Computed values

Calculations on interstitial H in amorphous InGaZnO4 (cooled at 3 K/ps) (charge -1, with H bonded to Zn at 1.63 Å, In at 1.83 Å, and 2.63 Å from the nearest O) with r²SCAN (remark: a learned potential made the glass; this method's wavenumbers just missed their lab check) yield a highest harmonic vibrational frequency of H of 1788 cm-1 and a QTAIM charge of H of -0.42 e.